Calculated properties

Calculations on LiGaP2Se6 (P-31c) with r2SCAN+rVV10 yield a ΔE(VB1–VB2) of 0.00 eV.
With r2SCAN, we obtain for Pt6MnMo (P4/mmm, tetragonal) a bulk modulus B0 of 251 GPa.
Calculations on the 99Ru Mössbauer spectrum of Ti2RuZn (P4/mmm) with r2SCAN yield an isomer shift (IS) at the Ru site relative to Ru metal of 0.11 mm/s, an e²qQ for Ru of 0.07 mm/s, an electric field gradient (EFG) Vzz at ruthenium nuclei of 0.86 ×10²¹ V/m² and an EFG asymmetry (Ru) of 0.00.
With r2SCAN, we obtain for scheelite ErLiF4 an average Bader volume of Li of 3.0 Å^3, an average Bader volume of Er of 11.7 Å^3 and an average Bader volume of F of 13.6 Å^3.
Calculations on KSb5S8 (Pc, monoclinic) with r2SCAN+rVV10 yield a me* (DOS) of 1.9 m₀, an effective density of states in the conduction band at 300 K of 6.5e+19 per cm³, an energy difference between the first and second conduction bands of 0.00 eV, a mh* of 5.0 m₀, a hole density-of-states effective mass of 6.2 m₀ and a hole effective density of states (Nv) at 300 K of 3.9e+20 per cm³.
With r2SCAN+rVV10, we obtain for MgCaBaSe3 (Cmcm, orthorhombic) (remark: elastically unstable) a second-order elastic constant C44 of -4.1 GPa, a second-order elastic constant C55 of 30.1 GPa and a second-order elastic constant C66 of 33.8 GPa.
With r2SCAN, we obtain for Ta3Bi7O18 (P1, triclinic) a B/G of 1.71, a longitudinal wave velocity of 3.99 km/s, a transverse wave speed cT of 2.29 km/s, a Debye velocity of 2.54 km/s, a T_Debye of 309 K and a minimum lattice thermal conductivity of 0.79 W/(m·K).
With r2SCAN, we obtain for Ga2Ca3Ge2 (C2/m, monoclinic) a shear elastic modulus of 35.8 GPa, a Young modulus of 86.7 GPa, a Poisson ratio (ν) of 0.21, a density of 3.99 g/cm³, a bulk modulus of 48.5 GPa and a universal anisotropy of 0.52.